With DLPNO-CCSD(T)/CBS//B3LYP-D4 plus ωB97M-V/SMD solvation, we obtain for the aqueous oxidation of the Si-B bond of SiH2(OH)-BH3⁻ (a cluster model of boron-doped silicon) by HO2⁻ (3 further explicit waters, etchant at 1 mol/L, an alternative to the lowest path found, multistep oxidation) (remark: this method missed its lab check; continuum solvation is poor at so high a charge) an overall free-energy barrier ΔG‡ (25 °C, largest climb from the reactants or any earlier minimum) of 81.6 kJ/mol. Calculations on the gas-phase reaction Sc(NMe2)3 + NH3 → Sc(NH2)(NMe2)2 + HNMe2 with PBE0-D3(BJ) (remark: not checked against measurements; the saddle lies below the separated products; the reactants first form a complex; the barrier from the reactants' complex may be much higher) yield a Δ‡H (one step, 298 K, from separated reactants) of -59.0 kJ/mol and an entropic term ΔS‡ of the one-step barrier at 298 K and 1 bar, measured from separated reactants of -140 J/(mol K). With r2SCAN+rVV10 on rev-vdW-DF2 geometries, we obtain for isolated Pd atom on substrate-free 1H-NbS2 single layer with a through-thickness S divacancy, one S atom missing from each face at the same lateral site (remark: this method missed its lab check; noisy, as this method makes the sheet falsely magnetic) an E_sheet + E_free atom − E_sheet+atom at the most stable site of 4.85 eV, a saddle-point energy for permeation relative to the free atom of -3.41 eV, an energy at the most stable site relative to an adatom on the pristine sheet of -1.56 eV and an energy at the top of the pass-through path measured from the adatom state on the pristine monolayer of -0.11 eV. With r2SCAN+rVV10, we obtain for B-doped layered hexagonal Al0.67Sc0.33N (16.7% of cation sites, layers held flat) (clamped to the wurtzite phase's (0001) plane at -3% biaxial strain, one quasi-random Al24Sc16B8N48 cell) a Bader charge of Al (average) of 2.49 e, a Bader charge of Sc (average) of 1.87 e, a Bader charge of B (average) of 2.25 e and a Bader charge of N (average) of -2.25 e. With r2SCAN+rVV10//rev-vdW-DF2, we obtain for Si(CH3)2(N(C(CH3)(NCH(CH3)2))(CH(CH3)2)) adsorbed on Cu(111) (remark: the same calculation in rev-vdW-DF2 missed its lab check) a reaction energy of formation from gaseous CH4, NH3, SiH4 and H2 of 6.35 eV. With HISS, we obtain for C on N's site in wurtzite AlN (space group P63mc) (net spin 2 μB at charge +1 and 1 μB at charge 0) (remark: from an extrapolated curve; such barriers missed their lab check, and real ones can be far lower) a classical h⁺ capture barrier (CCD curve crossing, q_initial = 0) of 0.03 eV. With LDA, we obtain for Pca2₁ HfO2 with Lu on 3.12% and Ta on 3.12% of the cation sites (stress-free, one quasi-random Hf30LuTaO64 cell, uniform polarization reversal through the tetragonal structure) (remark: the same calculation in r2SCAN+rVV10 missed its lab check; real films switch at far lower fields) an intrinsic coercive field from max. dE/dP along the path, forward switching of 18.6 MV/cm and an Ec,int from the path's maximum slope, backward direction of 18.7 MV/cm. Calculations on one H2 molecule in bridged organosilica glass (SiCOH) with 25% CH2 and 75% O bridges (simulated as Si32C16O48H32) with r2SCAN+rVV10 (remark: not checked against measurements; the glass is a bond-switching model) yield a median lowest-site insertion energy E_ins (5 cells, free-gas reference, negative = bound) of -0.12 eV and an E_sol + ΔZPE (lowest-energy site, free-gas reference, negative if bound, median of 5 cells) of -0.06 eV. With HSE06 on r2SCAN geometries, we obtain for an In atom (bonded to 5 O; 3.29 Å from the defect) at an O vacancy (charge +2; the missing O was bonded to 1 In, 1 Ga and 1 Zn; nearest metals In at 2.2 Å, Zn at 2.7 Å, Ga at 2.8 Å, Zn at 3.0 Å and Zn at 3.2 Å) in underdense amorphous InGaZnO4 of density 5.24 g/cm³ (remark: such values missed their lab check, which had only other elements; a learned potential made the glass) a QCC C_Q for In-115 of -199 MHz. Calculations on the gas-phase dissociative ionization e⁻ + HfCl2(NEt2) → HfCl(NEt2)⁺ (rearranged) + Cl + 2 e⁻ with PBE0-D3(BJ)//ωB97X-D3(BJ) (remark: not checked against measurements) yield a reaction threshold energy from thermochemistry at 0 K of 11.22 eV. With ωB97M-V without VV10//ωB97X-D3(BJ), we obtain for gaseous InMe2(nPr) (name: dimethyl(propyl)indium) a dipole moment of 0.29 D. With PBEsol ΔSCF on r2SCAN+rVV10 geometries, we obtain for a surface Al atom (bonded to 5 O, and to N of the adsorbate; 1.9 Å below the adsorbate-free surface's top heavy atom) beside intact adsorbed HNEtMe on a-Al2O3 (7.2 OH/nm²) (coverage 0.90 per nm²) (remark: one small patch, and a learned potential made the glass; the surface is metastable, as it has a lower form; its calibration, in a metal, may not carry over) a binding energy Eb of the aluminum 2p3/2 level with respect to the vacuum level of the surface without adsorbates (calibrated to one measured line) of 79.36 eV. Calculations on an isolated pair of neutral Kr and Ru atoms (lowest electronic state found, head-on collision, by centre-of-mass energy) with scalar-relativistic CCSD(T) (remark: not checked against measurements; less sure, as one determinant describes the pair poorly) yield a distance of closest approach at 1 eV of 2.302 Å. With r2SCAN+rVV10, we obtain for the reaction CCTBA → Co2(CO)6* + C6H10* (CCTBA = dicobalt hexacarbonyl tert-butylacetylene) on bare Ru(0001) (1.01 nm² cell) (remark: crowded by its periodic images; the saddle covers only part of the step; the saddle may be that of another motion) a Bader partial charge on the reacting Ru atom in the transition-state structure of 0.17 e. Calculations on the reaction La* + 3 F* + 2 Zn(C2H5)2(g) → La vacancy + LaF(C2H5)2(g) + 2 ZnF(C2H5)(g) at a top La atom (originally bonded to 9 F) on (0001)-oriented LaF3 surface (1.33 nm² cell) with HSE06-D3(BJ)//r2SCAN+rVV10 (remark: r2SCAN+rVV10 missed its lab check on which materials etch) yield an overall reaction energy, normalised to the number of atoms removed of 8.80 eV. Calculations on a Hf atom (in C9H24HfN3; bonded to 3 N, and to 2 O of the surface) of the adsorbed product of the step O-H* + Hf(NEtMe)4 → O-Hf(NEtMe)3* + HNEtMe on (-111)-oriented monoclinic ZrO2 after surface hydroxylation (4.5 × 10¹⁴ OH/cm² in bridging sites) (coverage 0.75 per nm²) with r2SCAN ΔSCF on r2SCAN+rVV10 geometries (remark: its lab check passed, but had no case like this; its calibration, in a metal, may not carry over; the product may have lower forms; less sure for a transition metal in a compound) yield a binding energy Eb of the hafnium 4f7/2 level with respect to the vacuum level of the surface without adsorbates (calibrated to one measured line) of 20.09 eV. Calculations on the gas-phase dissociative ionization e⁻ + CoCl2(NCMe) → CoCl2⁺ + MeCN + 2 e⁻ (NCMe: acetonitrile) with PBE0-D3(BJ)//ωB97X-D3(BJ) (remark: not checked against measurements) yield a reaction threshold energy from thermochemistry at 0 K of 11.30 eV. With transition-state theory on r2SCAN-D4//PBE0-D3(BJ), we obtain for the gas-phase reaction Si(NHMe)4 → SiH(NHMe)3 + HN=CH2 (remark: not checked against measurements) a decadic logarithm of k∞ in s⁻¹ at a temperature of 200 °C of -22.1, a decadic logarithm of k∞ in s⁻¹ at a temperature of 300 °C of -15.9 and a decadic logarithm of k∞ in s⁻¹ at a temperature of 400 °C of -11.6. Calculations on the IrSi(011) surface reaction cyclo[C(CH2CH3)(SiCl2)CHCHCHCH]* → cyclo[C(CH2CH3)(SiCl)CHCHCHCH]* + Cl* (silicon termination, unit cell with b < a < c) with harmonic transition-state theory on optB88-vdW//rev-vdW-DF2 (remark: the same calculation in rev-vdW-DF2 missed its lab check on barriers) yield a log10 k_fwd (s⁻¹) at 200 °C of 8.2, a log10 k_fwd (s⁻¹) at 300 °C of 9.0, a log10 k_fwd (s⁻¹) at 400 °C of 9.6 and a log10(k_rev/s⁻¹) at 300 °C, per site at unit coverages of 8.3. With BEEF-vdW on rev-vdW-DF2 geometries, we obtain for an ordered monolayer of the alkene C12H7F17 (Si-H* + R-CH=CH2 → Si-CH2CH2R*, R = 1H,1H,2H,2H-perfluorodecyl) on (111) face of Si with one Si–H bond per top-layer atom (3.13 molecules per nm², 2 per cell) (remark: not checked against measurements) an energy change per molecule on reaction of the gas with the uncoated surface (negative if energy is released) of -2.06 eV. Calculations on SiFCH3(ads) → SiCH3(ads) + F(ads) on Si-terminated CoSi2(111) with rev-vdW-DF2 (remark: not checked against measurements) yield a ΔEr (each adsorbed species calculated separately) of 0.16 eV. Calculations on an O vacancy with added 2 H near the interface of amorphous SiO2 on amorphous InGaZnO4 (model 2) (5.7 Å into the amorphous SiO2 from interface 1) with HISS (remark: one site in one model; a metastable level in HSE06; the passivant doesn't stay bonded at the defect; the same calculation in HSE06 missed its lab check) yield a Fermi level above the amorphous InGaZnO4 VBM at which charge states +2 and 0 have equal formation energy of 1.72 eV. Calculations on an O atom (bonded to 1 In and 3 Zn at 1.94 to 2.20 Å) in amorphous mixed oxide of indium, gallium and zinc in the atomic proportions 4:2:3 (defect-free, quenched sample 1) with r²SCAN (remark: such values missed their lab check; a learned potential made the glass) yield a C_Q(¹⁷O) of -2.25 MHz and an EFG tensor asymmetry of 0.66. With ωB97M-V/SMD//B3LYP-D4 with 12 explicit outer waters plus a DLPNO-CCSD(T) correction found without them, we obtain for the aqueous equilibrium [In(NH3)2(H2O)4]³⁺ + NH3 ⇌ [In(NH3)3(H2O)3]³⁺ + H2O (remark: the same calculation in ωB97M-V/SMD missed its lab check; the method's mean absolute error on like measurements is 2.3 log units) a log10 K_assoc at T = 25 °C of 4.2. Calculations on the gas-phase reaction BF3(CO) → BF3 + CO with PBE0-D3(BJ) (remark: this method missed its lab check; a ligand is only loosely held) yield a reaction enthalpy for bond cleavage at 298 K of 7.7 kJ/mol and a reaction entropy change at 298 K, 1 bar of 107 J/(mol K). Calculations on S substituting for Ir at the metastable form of the coincidence interface of IrAl(110) with O-terminated α-quartz SiO2(0001) (one solute atom per 1.27 nm², matched at 10:6 surface cells, rotated by 0°, SiO2 strained by 1.4% and -0.6%) with r²SCAN (remark: not checked against measurements; an idealized interface, with no sites tried inside the SiO2; the partner has distorted; the clean interface may be only metastable; the host has moments that may be an artifact) yield an energy change on moving the solute from a substitutional site in bulk IrAl to the most stable segregation site of -5.08 eV. With ωB97M-V//ωB97X-D3(BJ), we obtain for the gas-phase dissociation SeMe(SiH3)⁺ → Se(SiH3) + CH3⁺ (remark: not checked against measurements) an energy change on dissociation at 0 K of 3.85 eV. Calculations on an isolated pair of neutral S and Bi atoms (lowest electronic state found, the interaction energy over the bare nuclei's repulsion) with scalar-relativistic r2SCAN (remark: not checked against measurements; lacks spin-orbit coupling, which matters here) yield a screening function χ at an internuclear separation of 1 Å of 0.00863, a screening function χ at an internuclear separation of 1.1 Å of 0.00630, a screening function χ at an internuclear separation of 1.2 Å of 0.00461, a screening function χ at an internuclear separation of 1.3 Å of 0.00332, a screening function χ at an internuclear separation of 1.4 Å of 0.00232 and a screening function χ at an internuclear separation of 1.5 Å of 0.00156. With rev-vdW-DF2//r2SCAN+rVV10, we obtain for the reaction [CHO2]* + Hf(NMe2)4 → NMe2* + [CHO2]Hf(NMe2)3* (Hf(NMe2)4 = tetrakis(dimethylamido)hafnium) at a full inhibitor layer of HCOOH (bound by HCOOH → CHO2* + ½ H2; 7.4 per nm²), less one molecule per cell, on bare W(110) (1.48 nm² cell) (remark: not checked against measurements) a reaction energy from the separated reactants to the adsorbed products of -0.17 eV. With r2SCAN+rVV10, we obtain for a capacitor at V = 0 (film: wurtzite Al0.67Sc0.33N (0001), both electrodes: VN (111) with N termination) (8 cation planes thick, ordered alloy with zigzag chains of the rarer cation, rock-salt VN strained to fit the film, abrupt single-domain model) (remark: this method missed its lab check; an electrode reconstructed; sensitive to spin; includes any change in the interface's bonding) a change in electron Schottky barrier height on polarization reversal (P away from minus toward the electrode) of 0.05 eV, a change in electron barrier height on polarisation reversal (away from the electrode minus towards it, rescaled to a thick film) of 0.06 eV and a λ_eff of 0.002 Å. Calculations on the gas-phase dissociative electron attachment e⁻ + Rh(allyl)(CO)3 → Rh(allyl)(CO)2⁻ + CO with PBE0-D3(BJ)//ωB97X-D3(BJ) (remark: not checked against measurements) yield a reaction threshold energy from thermochemistry at 0 K of 0.05 eV. With r²SCAN, we obtain for Si:Bi (Fd-3m, 3.12 at.% substitutional, N_Bi = 1.5×10²¹ cm⁻³) (periodic array of neutral dopants, at the undoped r2SCAN lattice, no spin-orbit coupling) (remark: not checked against measurements) a height of the Fermi level above the conduction band bottom for rigid-band doping of the pure crystal to the same free-electron density of 0.349 eV and a DOS(EF) of the pristine host under equivalent rigid-band electron doping of 7.8e+21 per eV per cm³.